Within r2SCAN+rVV10, tetragonal Ti2N(110) on hexagonal Ru(10-10) is found to have an interface separation energy of 5.38 J/m², a minimum distance across the interface d_min of 2.25 Å and a work function difference (Ti2N minus Ru) of -1.35 eV.

Within r2SCAN+rVV10 with HSE06 band edges, the orthorhombic GeS(001)/cubic ZrO2(110) interface is found to have a valence-band edge of GeS above that of ZrO2 of 2.35 eV and a conduction-band edge of GeS above that of ZrO2 of -0.957 eV.

Within r2SCAN+rVV10 with HSE06 band edges, CuAu(101) on Ca-ended CaTiO3(010) (orthorhombic perovskite structure) is found to have a Schottky barrier Φ_n of 1.76 eV.

fluorite-type NiSi2(110) on cubic TiN(100), fit 2 was studied in r2SCAN+rVV10, where its interface separation energy equals 1.41 J/m², its minimum distance across the interface d_min equals 2.60 Å and its work function difference (NiSi2 minus TiN) equals 1.86 eV.

Within r2SCAN+rVV10, orthorhombic BaTiO3(010) on α-CdP2(100) is found to have an interface separation energy of 0.887 J/m², a minimum distance across the interface d_min of 2.20 Å and an interface dipole (ID) of -0.489 eV.

Within HSE06 with spin–orbit coupling, the junction between ZnSe and ZnMgSe (75% Zn) on a (001) GaAs substrate is found to have a conduction-band edge of Zn0.75Mg0.25Se above that of ZnSe of 0.0381 eV, a valence-band edge of ZnSe above that of Zn0.75Mg0.25Se of 0.187 eV, a calculated bandgap of ZnSe of 2.32 eV and a calculated bandgap of Zn0.75Mg0.25Se of 2.54 eV.

the Ti3C2Cl2/1L antimonene contact was studied in r2SCAN+rVV10 with HSE06 band edges (remark: this method failed a lab check: a barrier's change between two contacts, against spectra), where its Schottky barrier Φ_n equals 1.16 eV and its Schottky barrier Φ_p equals 0.305 eV.

Mo2C on top of InP(110) was studied in r2SCAN with HSE06 band edges (remark: this method failed a lab check: a barrier's change between two contacts on one III–V crystal; this method failed a lab check: a barrier's change between two nitrides or other such compounds on Si or Ge), where its Schottky barrier Φ_n equals 0.331 eV and its Schottky barrier Φ_p equals 1.00 eV.

Within r2SCAN+rVV10 with HSE06 band edges, the hexagonal TaSi2(10-10)/orthorhombic YF3(111) interface (remark: this method failed a lab check: a barrier's change between two metals on one substrate) is found to have a Schottky barrier Φ_n of 3.35 eV and a Schottky barrier Φ_p of 6.97 eV.

Within r2SCAN+rVV10, Fm-3m AgCl(100) on Fd-3m C(100) is found to have an interface separation energy of 1.64 J/m² and a minimum distance across the interface d_min of 1.81 Å.

rhombohedral BaTiF6(01-12) on rhombohedral Al2O3(01-12), fit 2 was studied in r2SCAN+rVV10, where its interface separation energy equals 1.07 J/m², its minimum distance across the interface d_min equals 1.81 Å and its interface dipole (ID) equals -0.965 eV.

Within r2SCAN+rVV10, Fd-3m CoAl2O4(110) on Fd-3m ZnAl2O4(110) is found to have an interface separation energy of 4.89 J/m², a minimum distance across the interface d_min of 1.91 Å and an interface dipole (ID) of -0.0325 eV.

Within HSE06 with spin–orbit coupling, the junction between GaSb and In0.875Al0.125As0.8125Sb0.1875 on a (001) GaSb substrate is found to have a conduction-band edge of In0.875Al0.125As0.8125Sb0.1875 above that of GaSb of -0.706 eV, a valence-band edge of GaSb above that of In0.875Al0.125As0.8125Sb0.1875 of 0.478 eV, a calculated bandgap of GaSb of 0.589 eV and a calculated bandgap of In0.875Al0.125As0.8125Sb0.1875 of 0.362 eV.

P21/c ZrO2(11-1) on I-42d AgInTe2(001) was studied in r2SCAN+rVV10 with HSE06 band edges, where its valence-band edge of ZrO2 above that of AgInTe2 equals -3.03 eV and its conduction-band edge of ZrO2 above that of AgInTe2 equals 1.38 eV.

the hexagonal NbSe2(0001)/rhombohedral Bi2Se3(0001) interface was studied in r2SCAN+rVV10 with HSE06 band edges (remark: this method failed a lab check: a barrier's change between two metals on one substrate), where its Schottky barrier Φ_p equals 0.121 eV.

Within r2SCAN+rVV10 with HSE06 band edges, the orthorhombic MoO3(100)/γ-Sr2GeSe4(100) interface is found to have a valence-band edge of MoO3 above that of Sr2GeSe4 of -1.11 eV and a conduction-band edge of MoO3 above that of Sr2GeSe4 of -0.541 eV.